Calculated properties

- Cu2CoI4 [Fmm2], +0.75% biaxial strain in the (001) plane: HSE06 threshold energy for strong absorption (10 per micrometer) 2.709 eV, optical reflectivity at a wavelength of 589 nm 17.63 %, real refractive index (589 nm) 2.448, optical extinction coefficient at a wavelength of 589 nm 0.000, real refractive index (193 nm) 2.484, optical extinction coefficient at a wavelength of 193 nm 0.727
- trigonal SrZrTeO6 [P312], under 3 GPa: DD-r2SCANH threshold energy for strong absorption (10 per micrometer) 7.127 eV, optical reflectivity at a wavelength of 589 nm 7.594 %, real refractive index (589 nm) 1.761, optical extinction coefficient at a wavelength of 589 nm 0.000, real refractive index (193 nm) 2.047, optical extinction coefficient at a wavelength of 193 nm 0.007
- monoclinic LaIn2BiSe4 [P2/m]: r²SCAN threshold energy for strong absorption (10 per micrometer) 1.557 eV, optical reflectivity at a wavelength of 589 nm 44.05 %, real refractive index (193 nm) 0.911, optical extinction coefficient at a wavelength of 193 nm 1.843
- orthorhombic V2O5 [Pnma]: HSE06 threshold energy for strong absorption (10 per micrometer) 3.920 eV, optical reflectivity at a wavelength of 589 nm 15.46 %, real refractive index (589 nm) 2.296, optical extinction coefficient at a wavelength of 589 nm 0.000, real refractive index (193 nm) 2.162, optical extinction coefficient at a wavelength of 193 nm 1.167 [experimental value: V2O5 (Pmmn): refractive index 2.42]
- CO2 [R-3m], at 1 GPa: HSE06+D3 threshold energy for strong absorption (10 per micrometer) 9.917 eV, optical reflectivity at a wavelength of 589 nm 3.749 %, real refractive index (589 nm) 1.480, optical extinction coefficient at a wavelength of 589 nm 0.000, real refractive index (193 nm) 1.604, optical extinction coefficient at a wavelength of 193 nm 0.000 [experimental value: CO2 (cubic) at ambient pressure: refractive index 1.4 (at 589 nm, solid CO2)]
- orthorhombic Y2Ga4ScAlN8 [Amm2]: revTPSS threshold energy for strong absorption (10 per micrometer) 3.080 eV, optical reflectivity at a wavelength of 589 nm 24.12 %, real refractive index (589 nm) 2.928, optical extinction coefficient at a wavelength of 589 nm 0.087, real refractive index (193 nm) 2.041, optical extinction coefficient at a wavelength of 193 nm 1.934
- monoclinic RbAlS2 [C2/c]: r²SCAN threshold energy for strong absorption (10 per micrometer) 5.050 eV, optical reflectivity at a wavelength of 589 nm 10.74 %, real refractive index (589 nm) 1.975, optical extinction coefficient at a wavelength of 589 nm 0.000, real refractive index (193 nm) 2.732, optical extinction coefficient at a wavelength of 193 nm 1.050
- orthorhombic SrPbHf2O6 [Pmma], Pmma ordered phase, 67% dissimilar pairs: HSE06 (remark: doubtful) threshold energy for strong absorption (10 per micrometer) 5.094 eV